Calculated properties

| formula | symmetry | method | remark | energy of formation [eV per atom] |
|---|---|---|---|---|
| CrPd3Rh5 | Imm2 | DFT-PBEsol | - | 0.00 |
| hexagonal U$_{2}$Ta | P6/mmm | DFT-HSE06 | - | -0.03 |
| tetragonal Ba$_{2}$ZrS$_{2}$Te$_{2}$ | I4/mmm | SevenNet-0 (machine-learned potential) | - | -1.75 |
| HfPd2Al | P63/mmc | DFT-PBEsol | - | -0.84 |
| CrRh2 | I4/mmm | r2SCAN+rVV10 | doubtful: it includes the strain energy of another functional's geometry | 0.02 |
| trigonal Cd$_{2}$SnS$_{2}$Te | P3m1 | DFT-r2SCAN | - | -0.48 |
| orthorhombic SiGeO$_{4}$ | Cmmm | SCAN | - | -2.38 |
| orthorhombic Cu$_{2}$InSn | Cmmm | DFT (LDA) | doubtful: it includes the strain energy of another functional's geometry | 0.21 |
| triclinic Sn$_{2}$Zn$_{3}$Te$_{2}$O$_{3}$ | P1 | DFT (LDA) | doubtful: it includes the strain energy of another functional's geometry | -0.91 |
| rhombohedral Ti$_{8}$SiC$_{3}$ | R$\bar{3}$m | SevenNet-l3i5 (machine-learned potential) | - | -0.52 |
| Hf2Cu2GaSiAs2 | P-4m2 | DFT-r2SCAN | - | -0.55 |
| orthorhombic Ti$_{3}$C$_{2}$N | Immm | AM05 | doubtful: it includes the strain energy of another functional's geometry | -1.34 |
| orthorhombic Ga$_{5}$Al$_{3}$Sb$_{8}$ | Amm2 | DFT-PBEsol | - | -0.12 |
| monoclinic TiSnPtTe$_{6}$ | Cm | DFT (LDA) | doubtful: it includes the strain energy of another functional's geometry | -0.28 |
| Ru2CoPt4Cu | P4/mmm | DFT-HSE06 | doubtful | -0.13 |
| Sc3GaO | Pmmm | DFT-r2SCAN | - | -1.57 |
| monoclinic W$_{2}$Ir$_{3}$Co$_{3}$ | Pm | PET-OMat-S (machine-learned potential) | - | -0.24 |
| hexagonal MoFe$_{7}$ | P$\bar{6}$m2 | DFT-r2SCAN | doubtful: it relaxed to a cell whose proportions differ from the given one's by over 8% | 0.28 |
| orthorhombic CaLaAlSn | Amm2 | DFT-PBEsol | - | -0.56 |
| hexagonal LaAuAl | P$\bar{6}$m2 | RPA@r2SCAN | - | -0.69 |
| orthorhombic Co$_{3}$NP | Cmcm | DFT-PBEsol | - | -0.33 |
| orthorhombic Y$_{2}$VCo$_{2}$ | Immm | RPA@r2SCAN | - | -0.08 |
| trigonal NbWSi$_{2}$C$_{4}$ | P3m1 | RPA@r2SCAN | - | 0.13 |
| Nb2GaC | R-3m | r2SCAN+SOC | doubtful: it includes the strain energy of another functional's geometry | -0.55 |